Calculated properties

When the NbGa3(112)/tetragonal zirconia(001) interface is calculated with r2SCAN+rVV10, the minimum distance across the interface d_min is 2.03 angstrom and the interface dipole is -0.122 eV.